Computed values

Compound  Case  Functional  Remark  Energy of the proposed path's top relative to the gas-phase reactant [eV]
the reaction Al(CH3CH(CH2)CH3)3* → Al(CH3CH(CH2)CH3)2* + CH3CH(CH2)CH3* on Al/Ni-terminated NiAl(110) precovered with 7.3 CO per nm²  1.64 nm² cell  r2SCAN+rVV10//rev-vdW-DF2  the same calculation in rev-vdW-DF2 missed its lab check on clean surfaces' barriers; the barrier may be far too high, as the top wasn't joined to the reactant; any barrier to entering the layer is left out; no saddle, as the path falls straight to the products  -0.07
reaction Rh(CH2CHCHCH2)(Cp)* → Rh(CH2CHCHCH2)* + (Cp)* on Rh(111) precovered with 1.9 (Cp) per nm²  1.57 nm² cell  optB88-vdW//rev-vdW-DF2  the same calculation in rev-vdW-DF2 missed its lab check on clean surfaces' barriers; no saddle, as the path falls straight to the products  -1.65